Simulation summary

r²SCAN predicts that the (1 1 0) AuGa surface (No. 62) (6.2-Å-thick slab) has a density of states within about 0.2 eV of the Fermi level of 0.268 states/eV per atom.

TM gives the (110) surface of PtAu3 (P4/mmm) (4.1 Å film) a density of states within about 0.2 eV of the Fermi level of 0.664 states/eV per atom.

v2-sregTM gives the (10-11) surface of Nb7Ir6 (R-3m) (13.4 Å film) a density of states within about 0.2 eV of the Fermi level of 1.032 states/eV per atom.

r²SCAN gives a (110)-oriented slab of Al2InNi3 (film thickness ~8 Å, plane indexed on the ordered lattice) a density of states within about 0.2 eV of the Fermi level of 0.464 states/eV per atom.